DFT results

BiCu₃Ni₄O₁₂ (Im3̄, cubic) / r²SCAN, with independent particles / optical constant k of the film at 248 nm 1.09 / film refractive index at 248 nm 1.63
In₇Pb₂ (P3̄1m, trigonal) / r²SCAN, with independent particles / optical constant k of the film at 248 nm 2.51 / film refractive index at 248 nm 0.27
ScMgZr (I4/mmm, tetragonal) / r²SCAN, with independent particles / optical constant k of the film at 248 nm 2.01 / film refractive index at 248 nm 1.09
Sr₆Sn₂ON (Fm3̄m, cubic) / r²SCAN, with independent particles / optical constant k of the film at 248 nm 1.76 / film refractive index at 248 nm 1.37
Ti2ON (P4/mmm) / r²SCAN, with independent particles / optical constant k of the film at 248 nm 0.73 / film refractive index at 248 nm 2.06
FeIn3Ti2O10 (P21) / r²SCAN+U with the gap of HSE06, with independent particles / optical constant k of the film at 248 nm 0.91 / film refractive index at 248 nm 2.93
TaNiP₂ (Pnma, orthorhombic) / r²SCAN, with independent particles / optical constant k of the film at 248 nm 2.37 / film refractive index at 248 nm 2.97
calcite-type VBO₃ / r²SCAN+U with the gap of HSE06, with independent particles / optical constant k of the film at 248 nm 0.05 / film refractive index at 248 nm 2.25
MgZr4N5 (C2/m) / r²SCAN, with independent particles / optical constant k of the film at 248 nm 0.84 / film refractive index at 248 nm 2.59
ZnTeO₃ (Pbca, orthorhombic) / r²SCAN with the gap of HSE06, with independent particles / optical constant k of the film at 248 nm 0.20 / film refractive index at 248 nm 2.73
rock-salt ScP / r²SCAN, with independent particles / optical constant k of the film at 248 nm 2.24 / film refractive index at 248 nm 2.22
Sc₂SbS (R3̄m, rhombohedral) / r²SCAN+rVV10, with independent particles / optical constant k of the film at 248 nm 1.69 / film refractive index at 248 nm 2.24
AlTi₄Se₈ (F4̄3m, cubic) / r²SCAN, with independent particles / optical constant k of the film at 248 nm 2.03 / film refractive index at 248 nm 2.12
Zr₆FeGa₂ (P6̄2m, hexagonal) / r²SCAN, with independent particles / optical constant k of the film at 248 nm 2.55 / film refractive index at 248 nm 2.01
Mn₂V₃O₈ (C2/m, monoclinic) / r²SCAN+U with the gap of HSE06, with independent particles / optical constant k of the film at 248 nm 0.77 / film refractive index at 248 nm 2.46
KGdW2O8 (C2/c) / r²SCAN+U with the gap of HSE06, with independent particles / optical constant k of the film at 248 nm 0.00 / film refractive index at 248 nm 2.63